Simulation summary

Q: What does AM05 give for a neutral Ge interstitial in diamond-cubic Ge [Fd-3m] (32-atom cell)?
A: The largest atomic spin magnetic moment is 0.000 Bohr magnetons.

Task: estimate the HSE06@PBE result for a (111)-oriented surface of dipotassium sulfide (K<sub>2</sub>S) [Fm-3m, cubic] (8.5 Å thick layer).
Answer: theoretical band-gap energy 2.90 eV

Task: estimate the DFT (r2SCAN) result for a (001)-oriented surface of ordered Hf<sub>0.5</sub>Zr<sub>0.5</sub>O<sub>2</sub> [P-42<sub>1</sub>m, tetragonal] (19.3 Å thick layer).
Answer: ionization potential 5.80 eV

Q: What does DFT (r2SCAN) give for Nb<sub>3</sub>C<sub>2</sub>I [P-3m1, trigonal]?
A: The D(E) averaged from about 0.4 eV below to about 0.4 eV above E<sub>F</sub> is 0.458 states/eV per atom.

Q: What does HSE06@PBE give for a 2D slab of tin tetrafluoride (SnF<sub>4</sub>) [I4/mmm, tetragonal] (thickness of 4 layers)?
A: The ionization potential is 12.60 eV.

Q: What does PBE+D3(BJ) give for a 2D slab of VSnS<sub>2</sub>Se<sub>2</sub> [Pm, monoclinic] (thickness of 2 layers)?
A: The average nearest-neighbor distance ⟨d<sub>NN</sub>⟩ is 2.451 Å, the thickness between the outermost atoms is 8.750 Å and the average layer spacing d<sub>avg</sub> is 5.767 Å.

Q: What does HSEsol give for ScInN2 [P4/mmm]?
A: The theoretical direct band gap is 2.010 eV.

Task: estimate the optB88-vdW result for the neutral silicon vacancy (V<sub>Si</sub>) in Sc<sub>2</sub>ZnSiO<sub>6</sub> [P2<sub>1</sub>/c, monoclinic] (cell size N<sub>atoms</sub> = 40) (remark: doubtful).
Answer: net spin magnetisation per cell 0.368 Bohr magnetons and largest atomic spin magnetic moment 0.109 Bohr magnetons